Au on Ni's site in amorphous Ni55W45 (mean over sites) was studied in PBEsol on r2SCAN geometries (remark: the same calculation in r2SCAN missed its lab check; a learned potential made the glass; some hops end in hardly any well; only 1 site gave a value; sites were chosen for an easy hop of the host's atom), where its activation energy of the vacancy hop relative to that of Ni itself (difference in barriers minus vacancy binding) equals 0.11 eV. Ge on Ni's site in amorphous Ni60Nb40 (mean over sites) was studied in r²SCAN (remark: this method missed its lab check; a learned potential made the glass; only 2 sites gave a value; sites were chosen for an easy hop of the host's atom), where its activation energy of the vacancy hop relative to that of Ni itself (difference in barriers minus vacancy binding) equals -0.35 eV.